crystal & system & functional & mean bond length from In to ammonia [Å] & mean bond length from In to water [Å] & number of hydrogen bonds donated to the outer waters & number of hydrogen bonds accepted from the outer waters \\
\hline
[In(NH$_{3}$)$_{3}$(H$_{2}$O)$_{3}$]³⁺(aq) & octahedrally coordinated, singlet spin state & B3LYP-D4/C-PCM with 12 explicit outer waters & 2.238 & 2.251 & 10 & 2 \\